Calculated properties

Q: What does SevenNet-l3i5 (machine-learned potential) give for B27 TiSi ((001) in-plane biaxial strain of -0.5%)?
A: The average volume per atom is 14.8 Å³ per atom.